formula & case & method & remark & result \\
\hline
bare NiSi(010), in the setting Pnma, whose b is the shortest axis & surface Ni atom (bonded to 4 Si, and to Cl of the adsorbate; 0.1 Å above the adsorbate-free surface's top heavy atom) beside intact adsorbed BCl3, coverage 0.89 per nm² & r2SCAN on r2SCAN+rVV10 geometries & the thin slab distorts; the surface is metastable, as it has a lower form; at best metastable, as a reacted form is lower & Ni Bader charge (ground state) -0.33 e; Bader charge of Ni with the core hole (hole charge included) 0.04 e \\
amorphous In-Zn oxide (In:Zn = 1:3) & O atom (bonded to 1 In and 3 Zn; 3.40 Å from the defect) at an O vacancy holding one H (charge +1; as H on metal; the missing O was bonded to 3 In and 1 Zn; nearest metals Zn at 2.0 Å, In at 2.1 Å, In at 2.2 Å, In at 2.7 Å and Zn at 2.8 Å) & DFT (r2SCAN) & not checked against measurements; a learned potential made the glass; without the cell's charged background, about 0.2 eV higher per unit of positive charge; with the core hole its sign may differ & initial-state O 1s binding energy relative to the average for oxygen in the defect-free film 0.13 eV; initial-state O 1s core-level shift (CLS) from the same atom's binding energy in the pristine structure 0.15 eV \\
an isolated pair of neutral Ir and Au atoms & lowest electronic state found, head-on collision, by centre-of-mass energy & scalar-relativistic CCSD(T) & not checked against measurements; lacks spin-orbit coupling, which matters here; less sure, as one determinant describes the pair poorly & distance of closest approach r$_0$ at E = 3 eV 1.917 Å; distance of closest approach r$_0$ at E = 10 eV 1.740 Å; distance of closest approach r$_0$ at E = 30 eV 1.524 Å \\
amorphous indium-zinc oxide (1:5 In:Zn) & Zn atom (bonded to 4 O; 3.15 Å from the defect) at an O vacancy (charge 0; the missing O was bonded to 3 In; nearest metals In at 1.8 Å, In at 1.9 Å, In at 2.3 Å, Zn at 3.1 Å and Zn at 3.2 Å) & DFT (r2SCAN) & such values missed their lab check; a learned potential made the glass & ⁶⁷Zn quadrupole coupling C_Q (eQV_zz/h) -25.0 MHz; electric field gradient asymmetry parameter 0.43 \\
the reactant complex of the gas-phase oxidative addition Co(CO)3 + NH3 → CoH(NH2)(CO)3 & doublet & ωB97M-V//ωB97X-D3(BJ) & not checked against measurements & enthalpy relative to the separated reactants at 298 K -61.9 kJ/mol \\
near-interfacial V_O in an amorphous HfO$_2$/In$_3$GaZn$_2$O$_8$ bilayer, both layers amorphous & 2.9 Å into the amorphous In3GaZn2O8 from interface 1, total charge 0, reaction: the O vacancy + H2 → 2 H on its cations & RPBE + transition-state theory with a kT/h prefactor & one path at one site in one model; the reactants have a lower arrangement; not checked against measurements & log10 k$_f$ (k$_f$ in s⁻¹, ZPE-corrected) at 125 °C -1.1; log10 k$_f$ (k$_f$ in s⁻¹, ZPE-corrected) at 400 °C 4.9 \\
amorphous Si$_3$N$_4$ surface bearing 4.3 fluorine atoms and 4.3 NH groups per square nanometer & etch step (*N)2SiF2 + CH3F(g) → (*N)SiF3 + *N(CH3) (CH3F breaking the Si-N back bond; once the site has reacted with 1 HF), Si site with initial bond lengths Si-F 1.58, 1.58 Å and Si-N 1.72, 1.74 Å, breaking the 1.72 Å bond, 1.16 nm² cell & HSE06-D3(BJ)//r2SCAN+rVV10 & one patch of a glass that a learned potential made; one site of one small amorphous model; the surface is metastable, as it has a lower form & calculated initial thin-slab band gap including surface states 5.04 eV; slab HOMO energy vs. vacuum before the reaction step -6.97 eV; E$_{LUMO}$ (slab, before reaction, vs. vacuum) -1.93 eV; calculated thin-slab band gap including surface states at the transition state 2.56 eV \\
Mo(110) surface, no adsorbates or surface termination groups & reaction SiCl4 → SiCl3* + Cl* (dissociative adsorption), surface supercell of 1.12 nm² & r2SCAN+rVV10 & - & Bader charge on the reacting Mo atom in the transition state 0.07 e; Bader charge on the reacting Si atom in the transition state 2.88 e; Bader charge on the reacting Cl atom in the transition state -0.79 e \\
CH$_3$C(O)OOH + GeHF$_2$(SiH$_3$) → CH$_3$COOH + GeF$_2$(OH)(SiH$_3$) (in water) & un-ionized molecules at 1 M in pure water, without explicit solvation & ωB97M-V/SMD//B3LYP-D4 & checked against only a few measurements & ΔG of reaction (25 °C) -385.2 kJ/mol; E$_{el}$(products) − E$_{el}$(reactants) -392.2 kJ/mol \\
amorphous In-Ga-Zn oxide (In:Ga:Zn = 4:2:3) & O atom (bonded to 1 In, 2 Ga and 1 Zn at 1.85 to 2.32 Å), defect-free, quenched sample 1 & LAK on r2SCAN geometries & such values missed their lab check; a learned potential made the glass & ¹⁷O QCC (C_Q) 3.63 MHz \\
dissociation of adsorbed cyclo[C(CCH)CHCHCHCH] into cyclo[C(CCH)CCHCHCH]* and H* on Al/Ir-terminated IrAl(110) & - & optB88-vdW//rev-vdW-DF2 & not checked against measurements & ΔE$_r$ (each adsorbed species calculated separately) -0.07 eV \\
the reaction (CH3)3CN* → CH3C(CH2)(CH3)N* + H* on Si-terminated Mo5Si3(110) & - & r2SCAN+rVV10//rev-vdW-DF2 & the same calculation in rev-vdW-DF2 missed its lab check; the barrier may be too low, as DFT didn't follow the whole path & energy barrier for the surface reaction from the adsorbed initial state 1.71 eV \\
aqueous reaction of H$_2$O$_2$ with GeH(GeH$_3$)F-GeH$_3$ (a model cluster for germanium) that oxidizes the Ge–Ge bond & stepwise oxidative pathway, 1 M etchant, 3 added explicit waters & r2SCAN-D4/SMD//B3LYP-D4 & this method missed its lab check; in ωB97M-V/SMD it lies below a neighboring minimum, so is no barrier from that side & ΔG‡(TS1) relative to separated reactants (Ge–O formation + 2 H transfers, 25 °C) 50.9 kJ/mol \\
substitutional W_Hf defect at the (010) 180° domain wall of Pca2_1 HfO$_2$ & tetragonal order parameter of opposite sign on the two sides, polar layers in registry, local Pbca stacking, charge q = +2, defect at (0, 0, 0) referred to the nonpolar parent cell, 106 Å² of wall per defect, wall moves by O shifting across the cation plane & r2SCAN on r2SCAN+rVV10 geometries & not checked against measurements & barrier to domain-wall motion in the defect-free reference, same wall area 1.609 eV \\
Ruddlesden-Popper Ca2TiO4 & (001) film at +2% biaxial strain, space group P42/ncm & r2SCAN+rVV10 & not checked against measurements & effective coordination number of Ti 6; maximum displacement of titanium atoms from their ideal sites 0.00 Å; maximum displacement of oxygen atoms from their ideal sites 0.40 Å \\
gaseous HNCO⁺ & doublet, cation of: isocyanic acid & ωB97X-D3(BJ) & - & C-O internuclear distance 1.131 Å; C-N internuclear distance 1.274 Å; N-H internuclear distance 1.033 Å \\